{"formula": "Ge3Si3N8", "sg": "P-6", "case": "-1% biaxial strain in the (0001) plane", "xc": "PBE+D3", "average volume per atom [Å³ per atom]": 11}
{"formula": "MgHf2O5", "sg": "Cmcm", "xc": "DFT-PBE", "average volume per atom [Å³ per atom]": 14}